When Y₃ZnGa (#63) is calculated with r²SCAN, the shortest Y–Zn bond length is 3.06 Å and the shortest Y–Ga bond length is 3.07 Å.
We ran HSE06 on YbCrTeO₆ (#163) and found that its calculated direct gap E_g^dir is 3.61 eV.
We ran r2SCAN+rVV10 on BaAg₆Bi₂ (#123) and found that its Bi quadrupolar coupling magnitude is 557 MHz and its highest Bi NQR frequency is 92.8 MHz.
We ran r²SCAN on Er2Ru2O7 (Fd-3m) and found that its electron effective mass for density of states calculations is 1.2 m_e, its conduction-band effective DOS at 300 K is 3.2e+19 cm⁻³, its energy difference from the first conduction band to the next with the same spin is 0.28 eV, its hole effective mass m_p* is 2.0 m_e, its hole DOS effective mass is 1.9 m_e and its VB effective density of states at 300 K is 6.5e+19 cm⁻³.
When Y₄SnAsS₂ (#74) is calculated with r²SCAN, the imaginary part of the interband dielectric function at 3 eV is 8.7 and the imaginary part of the interband dielectric function at 5 eV is 7.0.
We ran r2SCAN+U on CuMgNiF₆ (#102) and found that its net spin moment is 0.00 μB per atom.
When Co₃AuSi₆ (#166) is calculated with r²SCAN, the Co 3d orbital occupancy per atom is 8.1, the cobalt 3d band centre (filled states only, Fermi level at zero) is -2.18 eV, the Au 5d orbital occupancy per atom is 9.6, the gold 5d band centre (filled states only, Fermi level at zero) is -4.91 eV, the Si 3p orbital occupancy per atom is 2.8 and the silicon 3p band centre (filled states only, Fermi level at zero) is -4.41 eV.
When BaBe2CoF8 (C2/m) is calculated with HSE06, the largest sphere-integrated Co moment magnitude is 2.64 Bohr magnetons.
We ran r²SCAN on Rb₃Na₂GaF₉ (#164) and found that its Fermi-level DOS projected onto Ga 4s orbitals (per eV per Ga atom) is 0.00, its Fermi-level DOS projected onto Ga 4p orbitals (per eV per Ga atom) is 0.00 and its Fermi-level DOS projected onto F 2p orbitals (per eV per F atom) is 0.43.
We ran r²SCAN on Ta3W4Mo2 (P-3m1) and found that its DOS at the Fermi level is 0.40 per eV per atom.
We ran r²SCAN on CuPdSbSe₃ (#19) and found that its elastic constant C44 is 14.9 GPa, its elastic constant C55 is 24.3 GPa and its elastic constant C66 is 24.5 GPa.
We ran r2SCAN+rVV10 on Ag₂HgSnSe₃S (#8) and found that its elastic constant C11 is 66.8 GPa, its elastic constant C12 is 25.7 GPa, its elastic constant C13 is 38.8 GPa, its elastic constant C22 is 57.8 GPa, its elastic constant C23 is 33.9 GPa and its elastic constant C33 is 50.6 GPa.
When potassium copper phosphate (#4) is calculated with r²SCAN, the shortest P–O bond length is 1.51 Å, the shortest Cu–O bond length is 1.90 Å and the shortest K–O bond length is 2.64 Å.
We ran r²SCAN on Mg5Rh4Cu (P4/mmm) and found that its imaginary part of the interband dielectric function at 0.5 eV is 54, its imaginary part of the interband dielectric function at 0.75 eV is 38, its imaginary part of the interband dielectric function at 1 eV is 28, its imaginary part of the interband dielectric function at 1.25 eV is 19, its imaginary part of the interband dielectric function at 1.5 eV is 18 and its imaginary part of the interband dielectric function at 2 eV is 14.
When ordered YTe₀.₈S₀.₂ (#139) is calculated with r2SCAN+rVV10, the average volume per atom is 27.4 Å3/atom.
When cadmium pyroniobate (#227) is calculated with r²SCAN, the V_zz at the Cd nucleus is -16.5 ×10²¹ V/m², the asymmetry parameter of the electric field gradient at Cd is 0.00, the V_zz at the Nb nucleus is 3.42 ×10²¹ V/m², the asymmetry parameter of the electric field gradient at Nb is 0.00, the Nb quadrupolar coupling magnitude is 26.5 MHz and the highest Nb NQR frequency is 4.41 MHz.